In1 Mg1 Pt1 (#194) / r2SCAN meta-GGA / relative energy of the half-Heusler form: -57 meV per atom
Ga1 Pt1 Ti1 (#194) / r2SCAN meta-GGA / relative energy of the half-Heusler form: 78 meV per atom